The initial uptake of HfCl4 after the inhibitor aniline (100 Pa; a layer with a one-molecule gap in each cell wherever it stays) on clean (001) surface of C54-phase TiSi2 compared with an amorphous SiO2 surface bearing 4.1 OH/nm² (precursor at 10 Pa) was studied in transition-state theory on rev-vdW-DF2//r2SCAN+rVV10 (no better than guessing on published processes) (remark: this method missed its lab check on sticking probabilities; first steps on ideal surfaces, not a film's selectivity; one patch of a glass that a learned potential made; the limits are for a further step that takes 1 s or no time; the slab has a lower form; this approach missed its lab check on selectivity; uptake on TiSi2(001) is rough), where its lower limit of log10 of the uptake rate on TiSi2(001) over that on SiO2 (150 °C) equals -13.7, its lower limit of log10 of the uptake rate on TiSi2(001) over that on SiO2 (250 °C) equals -14.1, its lower limit of log10 of the uptake rate on TiSi2(001) over that on SiO2 (350 °C) equals -14.0, its upper limit of log10 of the uptake rate on TiSi2(001) over that on SiO2 (150 °C) equals -5.4, its upper limit of log10 of the uptake rate on TiSi2(001) over that on SiO2 (250 °C) equals -4.9 and its upper limit of log10 of the uptake rate on TiSi2(001) over that on SiO2 (350 °C) equals -4.2.